Simulation summary

Y6InGe2Se3 (C2/m) was studied in r2SCAN+rVV10, where its d_NN(Y–Se) equals 2.86 Å, its d_NN(Y–Ge) equals 2.88 Å and its d_NN(Y–In) equals 3.00 Å.

Nb2Ru3In (P4/mmm) was studied in r2SCAN, where its product of resistivity and electron mean free path along the least favourable axis equals 213 ×10⁻¹⁶ Ω m².

Y6Rh2Ge (Immm) was studied in r2SCAN, where its 400–700 nm absorption cross section per volume of a sphere in water in the small-particle limit equals 16 μm²/μm³ and its 700–1350 nm absorption cross section per volume of a sphere in water in the small-particle limit equals 5.6 μm²/μm³.

Within HSE06, LaUCl6 (P-6) is found to have a calculated minimum vertical gap between the valence and conduction bands of 3.10 eV.